{"compound": "Al2Pd5Y", "space_group": "I4/mmm", "method": "r²SCAN+rVV10", "bulk modulus [GPa]": 154}